First-principles data

| Compound | Space group | System | Method | Remark | Result |
|---|---|---|---|---|---|
| Au | Fm-3m | Ga migration by the vacancy mechanism, path: the lowest for long-range travel, on Au's site, paired with a vacancy of Au | r2SCAN | a rival form or path lies close; the same calculation in PBEsol missed its lab check | ΔVm (> 0 if the migration barrier rises under compression) 2.2 Å³; strain derivative of the migration barrier for biaxial strain in the (111) plane (tensile positive), minimum over orientations -33 meV/%; strain derivative of the migration barrier for biaxial strain in the (111) plane (tensile positive), maximum over orientations 24 meV/%; lower limit over orientations of the slope of hopping barrier versus tensile strain, uniaxial loading along [100] -30 meV/%; (∂Em/∂ε)_max over orientations, uniaxial stress along [100], tension positive 13 meV/% |
| alpha-W | - | vacancy-mediated vanadium diffusion on the W sublattice, path: the lowest for long-range travel | PBEsol | a rival form or path lies close; this method missed its lab check | ΔVm (> 0 if the migration barrier rises under compression) 0.5 Å³; strain derivative of the migration barrier for biaxial strain in the (110) plane (tensile positive), minimum over orientations -75 meV/%; strain derivative of the migration barrier for biaxial strain in the (110) plane (tensile positive), maximum over orientations 50 meV/%; lower limit over orientations of the slope of hopping barrier versus tensile strain, uniaxial loading along [100] -6 meV/%; (∂Em/∂ε)_max over orientations, uniaxial stress along [100], tension positive -2 meV/% |